{"compound": "CuAl₂", "space_group": "No. 140", "system": "substitutional Ru impurity at the Al site", "method": "optB86b-vdW on r2SCAN geometries", "remark": "not checked against measurements", "solution energy (against bulk Ru and bulk Al) [eV]": 0.27}
{"compound": "MoF₆* → MoF₅* + F* on Mo(110)", "method": "harmonic transition-state theory on r2SCAN+rVV10//rev-vdW-DF2", "remark": "the same calculation in rev-vdW-DF2 missed its lab check on barriers; an adsorbed state has a lower form, perhaps behind a barrier; the saddle is mainly another motion than the bond's breaking", "log10 of the forward rate constant in s⁻¹ (200 °C)": 7.2, "log10 of the forward rate constant in s⁻¹ (300 °C)": 8.2, "log10 of the forward rate constant in s⁻¹ (400 °C)": 9.0}